Formula, Symmetry, Case, Functional, "Distance from the Co atom to its nearest neighbour, As (charge 0) [Å]", Displacement of the Co atom from the lattice site (charge 0) [Å], "Distance from the Co atom to its nearest neighbour, As (charge -1) [Å]", Displacement of the Co atom from the lattice site (charge -1) [Å]
Al8 As7 Sb1, F-43m, "Co atom occupying an Al lattice site (CoAl), an ordered alloy, on the 16e site with 3 As + 1 Sb neighbours at a mean 2.49 Å", DD-RSH-CAM, 2.48, 0.07, 2.49, 0.05